Calculated properties

* Ta3W3Mo2 in Immm, (010) surface, 11.3 Å film: PET-OMat-S (machine-learned potential) surface energy per unit area 2.85 J m⁻²
* Co2Ga3 in P-3m1, Hg substituting for Ga (11-fold site), 5.56% Hg: DFT-LDA D(E) averaged from about 0.4 eV below to about 0.4 eV above EF 0.815 states/eV per atom
* AlCoIrMg (110) in F-43m, #216, film 8.4 angstroms in thickness: DFT (PBEsol) D(E) averaged from about 0.2 eV below to about 0.2 eV above EF 1.001 states/eV per atom, near-EF spin polarization -43.31 %, largest atomic spin magnetic moment 1.141 Bohr magnetons
* ScRbGeBr6 (11-20) in P312, #149, film 3.5 angstroms in thickness: HSE06 hybrid DFT calculated minimum direct band gap 3.682 eV
* RhCo in P2/m, (001) surface, 12.6 Å film: DFT-LDA D(E) averaged from about 0.2 eV below to about 0.2 eV above EF 1.661 states/eV per atom, near-EF spin polarization -13.94 %, largest atomic spin magnetic moment 1.699 Bohr magnetons
* B1 BaO: DD-RSH-CAM calculated widest DOS gap near the Fermi level EF 4.585 eV, calculated energy gap between occupied and unoccupied states 4.585 eV [experimental value: band gap 4.2 eV (single crystal)]
* Pd4PtMg (100) in Cmmm, #65, film 3.9 angstroms in thickness: DFT (PBEsol) D(E) averaged from about 0.2 eV below to about 0.2 eV above EF 1.275 states/eV per atom
* VTi2Zr2N5 in I4mm, #107, neutral missing nitrogen atom (next to 2 Ti and 4 Zr), supercell of 50 atoms: r2SCAN meta-GGA mean outward displacement of first-shell atoms from the defect site 0.038 angstrom, max. displacement of host atoms 0.251 angstrom
* Y8SiTe3Se3 in R-3m, #166, sulfur replacing selenium, substituted fraction x = 1/6: OFR2 D(E) averaged from about 0.4 eV below to about 0.4 eV above EF 0.458 states/eV per atom
* Sr2Ca2SbBiO in I4mm, #107: r²SCAN+rVV10 calculated electronic band gap 1.12 eV
* CoPt in P4/nmm, (001) surface, 14.4 Å film: HSE06 hybrid DFT work function φ 5.28 eV
* WTa3C3 in R3m, #160: vdW-DF-C09 (remark: doubtful: it includes the strain energy of another functional's geometry) ΔEf -0.46 eV/atom
* ScHfPd6 in P4/mmm: optB86b-vdW (remark: doubtful: the average over energy may be far from the value at the Fermi level itself, and can even change the other way) D(E) averaged from about 0.4 eV below to about 0.4 eV above EF 0.373 states/eV per atom
* Bi4Co2Sc5Zr4Hf3 in Amm2, #38: r2SCAN meta-GGA D(E) averaged from about 0.4 eV below to about 0.4 eV above EF 0.752 states/eV per atom, mixing energy relative to Hf4Zr2CoBi2 and Zr2Sc4CoBi2 in the Amm2 structure 37.55 meV per atom
* Pd13Pt3 in Amm2, #38, neutral platinum-on-palladium antisite defect (site 7 of 7), 32-atom cell, Pt-rich growth conditions: r²SCAN+D3(BJ) (remark: doubtful: it includes the strain energy of another functional's geometry) E_f -0.08 eV
* 12R-Mn3CeBa4O12, phosphorus replacing oxygen (6-fold site), substituted fraction x = 1/36: DFT (PBEsol) (remark: not the ground state) unit-cell edge length a 5.788 angstrom, lattice parameter c 28.82 angstrom, average distance from the dopant site to its 2 nearest neighbors 2.245 angstrom, ΔV_atom/V_atom 1.647 %